(21-31) twin in hcp Ru with Zn atoms at the boundary, occupying Ru lattice sites, 1.07 solutes per nm²
functional: DFT (r2SCAN)
shortest Zn–Ru interatomic distance: 2.60 Å
net Bader charge of the Zn solute atom: 0.30 e
normal expansion relative to the clean grain boundary: 0.01 Å

CsCl-type RuAl Σ3 (111)[1-10] symmetric tilt boundary with Zn replacing Al, solute concentration per unit boundary area: 1.62 nm⁻²
functional: DFT (r2SCAN)
shortest Zn–Ru interatomic distance: 2.63 Å
shortest Zn–Al interatomic distance: 3.12 Å
net Bader charge of the Zn solute atom: 0.35 e
normal expansion relative to the clean grain boundary: 0.00 Å